Computed values

At the r2SCAN level, AlGa4NP4 [P1] (-2.4% biaxial strain in the (001) plane) shows a calculated direct band gap of 2.060 eV.
According to r²SCANh, SnPb2TeO4Br2 [Amm2] (-2.4% biaxial strain in the (100) plane) has a calculated E_gap of 2.23 eV.
According to HSE06, GeBiS [C2/m] has a DOS within ~0.2 eV of EF of 0.085 states/eV per atom.
According to HSE12, MgGa2GeN4 [Pmm2] (on the lattice of MgGa2SnN4) has a calculated direct band gap of 2.251 eV.
According to HSE06, VGe₂ [I4/mmm, tetragonal] has a DOS within ~0.2 eV of EF of 0.318 states/eV per atom and an avg. Fermi velocity vF of 6.598 10⁵ m/s.
At the r2SCAN level, AlZn₂CuTe₄ [C2, monoclinic] shows a volume per atom of 28.0 Å3/atom.
At the HSE06 level, CaMnF6 [Fm-3m] shows a calculated E_gap of 5.39 eV.
According to HSE06, MnRh2Ga4 [P4/mmm] has a heat of formation of -0.59 eV atom⁻¹.
At the BEEF-vdW level, V₂OF₅ [C2, monoclinic] shows a net magnetic moment μ of 0.38 Bohr magnetons per atom.
At the LDA level, LaN₂ [Fm-3m, cubic] shows a DOS within ~0.2 eV of EF of 1.344 states/eV per atom and an avg. Fermi velocity vF of 3.105 10⁵ m/s.
At the PET-MAD-S 1.6 (machine-learned potential) level, Rb2AgLuF6 [Fm-3m] (remark: without LO-TO splitting) shows a highest optical phonon frequency at Γ of 516 1/cm.
At the PBEsol level, CoMoSe4 [P2/c] shows a DOS within ~0.4 eV of EF of 0.555 states/eV per atom, a polycrystalline shear modulus in the Voigt-Reuss-Hill approximation of 65.51 GPa, an E_Hill of 165.5 GPa, a Poisson's ratio (Voigt–Reuss–Hill average) of 0.263, a polycrystalline longitudinal elastic wave velocity vl of 5.293 km/s and a vt (polycrystal) of 2.999 km/s.
At the vdW-DF3-opt1 level, Ti2MoRh [Fm-3m] shows a volume per atom of 14.7 Å3/atom.
At the MACE-MPA-0 (machine-learned potential) level, V2CrIr2CuGa2 [P-4m2] shows a c44 of 99.68 GPa, a Poisson's ratio (Voigt–Reuss–Hill average) of 0.364, a polycrystalline longitudinal elastic wave velocity vl of 4.781 km/s, a vt (polycrystal) of 2.210 km/s and a ΘD (elastic) of 311.1 K.
According to PBEsol0, Sn₃ZrSe₈ [P-3m1, trigonal] (shear strain of +2.25% between the [11-20] and [0001] directions) has a calculated E_gap of 1.52 eV.
According to HSE12, Sn₃Pb₄S₇ [Imm2, orthorhombic] (uniaxial [100] strain of -4.5%) has a calculated E_gap of 0.00 eV.